* triclinic C14H28Eu2N4O24 (P-1, #2): r²SCAN+rVV10 bulk/shear modulus ratio 2.22, longitudinal sound velocity vL 4.17 km/s, transverse sound velocity 2.21 km/s, mean acoustic wave velocity 2.47 km/s, Debye temperature θD 350 K, lower limit of lattice thermal conductivity 1.1 W m⁻¹ K⁻¹
* Sr2HfTcO6 (Fm-3m): DFT-HSE06 calculated lowest direct bandgap 2.65 eV
* monoclinic WNiPd4 (C2/c, #15): DFT-r2SCAN NN Pd–Pd separation 2.64 Å, nearest-neighbour bond length d(W–Pd) 2.67 Å, nearest-neighbour bond length d(Ni–Pd) 2.68 Å
* tetragonal MgPdIn5 (P4/mmm, #123): DFT-r2SCAN real permittivity ε′ at 633 nm -34, optical dielectric constant (imaginary part, 633 nm) 22